Simulation summary

crystal & space group & case & theory & remark & result \\
\hline
K$_2$VCl$_3$F & Immm & (0 1 0)-oriented surface, d$_{slab}$ = 4.9 Å & r2SCAN+rVV10 & not the ground state & net spin moment 0.43 Bohr magnetons per atom \\
CoAuSn$_6$ intermetallic & R$\bar{3}$ & Pt-on-Au substitution (Pt$_{\mathrm{Au}}$), sublattice concentration 1/4 & GGA-PBEsol & doubtful & substitution energy E$_{sub}$ -0.40 eV \\
Mo6Cr7 & R-3m & Ta substituting for Mo (8-fold site), 1 in 24 & HSEsol & - & mean density of states in a window of roughly ±0.4 eV centred on E$_F$ 0.704 states/eV per atom \\
sodium strontium copper fluoride NaSrCuF$_6$ & P312 & neutral F vacancy (V$_{\mathrm{F}}$), cell size N$_{atoms}$ = 27 & DD-r2SCANH & - & computed electronic gap between occupied and empty levels 6.053 eV; total spin magnetic moment of the cell 5 μ_B; maximum site-projected spin moment 1.468 μ_B \\